r2SCAN gives Al2CoPt2 (space group Imm2) (fixed CoAg2Al2 cell) a net spin moment of 0.3 μB/atom.
PBEsol predicts that Ca3Cl2Fe2O5 (space group I4/mmm) (remark: doubtful) has a volume of 14 A^3/atom.
rVV10 predicts that Pd2S3 (space group R-3m) has an average DOS within approximately ±0.2 eV of the Fermi level of 0.593 states/eV per atom, a VRH shear modulus G of 30.60 GPa, a Hill-averaged Young's modulus of 80.74 GPa, a C11 of 128.0 GPa, a C12 of 68.48 GPa and a C13 of 51.63 GPa.
r2SCAN gives AgMo4 (space group I4/m) an average DOS within approximately ±0.2 eV of the Fermi level of 0.908 states/eV per atom, a VRH shear modulus G of 60.54 GPa, a Hill-averaged Young's modulus of 166.6 GPa, a C11 of 305.1 GPa, a C12 of 169.5 GPa and a C13 of 183.3 GPa.
r2SCAN gives ordered Ta0.5Nb0.5Mo (space group Pmmm) (under biaxial strain of -3% in the (010) plane) a largest Nb–ligand distance in the first coordination shell of 2.790 Å and an out-of-plane strain normal to (010) of 3.477 %.
HSE06 gives Co2Sc2Zr3 (space group C2/m) (pressure: 6 GPa) a theoretical energy gap of 0.0 eV.
r2SCAN+rVV10 predicts that IrNi3Cu2 (space group P-3m1) has an average DOS within approximately ±0.4 eV of the Fermi level of 0.970 states/eV per atom, a DOS spin polarization near EF of -46.71 % and a maximum spin magnetic moment on a single atom of 0.780 μ_B.
Measurements on Cs2SnCl6 (Fm-3m) find a band gap of 3.9 eV (vacancy-ordered double perovskite). HSE06@PBE gives vacancy-ordered double perovskite Cs2SnCl6 (space group Fm-3m) a theoretical lowest direct band-gap energy E_dir of 4.028 eV.
HSE06 predicts that AgAu (space group R-3m) has an average DOS within approximately ±0.2 eV of the Fermi level of 0.228 states/eV per atom and a mean Fermi velocity ⟨vF⟩ of 15.94 10⁵ m/s.
r2SCAN gives AcAs2Li3 (space group P-3m1) a volume of 21 A^3/atom.
LDA gives Al7As6GaP2 (space group Pm) a direction-averaged hole mass mh (harmonic mean) of 0.239 m_e.
HSE06 predicts that Mg7MnO8 (space group P4/mmm) (+1% [110] uniaxial strain, lateral dimensions fixed) has a reflectance at 589 nm of 6.169 %, a real part of the complex refractive index at 589 nm of 1.661, a 589 nm extinction coefficient of 0.000, a real part of the complex refractive index at 193 nm of 1.878 and a 193 nm extinction coefficient of 0.042.